First-principles data

compound & system & method & remark & reaction barrier measured from the adsorbed reactant [eV] \\
\hline
reaction Ru(cymene)(chd)* → Ru(cyclo[C(CH(CH2)(CH3))CHCHC(CH3)CHCH])(chd)* + H* on Ru(10-15) & chd: 1,3-cyclohexadiene, cymene: p-cymene & r2SCAN+rVV10//rev-vdW-DF2 & the same calculation in rev-vdW-DF2 missed its lab check; an adsorbate's ring lies on the surface, and has nearly left its metal & 0.65 \\
CHCHCO(a) → CHCHC(a) + O(a) on the Ir(100) facet & - & RPBE//rev-vdW-DF2 & - & 1.11 \\
elementary step RhCl₃* → RhCl₂* + Cl* on B-covered Rh(111) with 23.8 preadsorbed B atoms per nm² & A = 1.01 nm² & optB88-vdW//rev-vdW-DF2 & the same calculation in rev-vdW-DF2 missed its lab check on clean surfaces' barriers; the surface itself rearranges; the layer rearranges into a lower form than its reference; an adsorbed state may be short-lived; it may split as it lands; the layer has a lower arrangement that the search missed; the saddle has no imaginary mode on a rigid slab; counts from the reactant's rearranged layer; the saddle is mainly another motion than the bond's breaking & 0.01 \\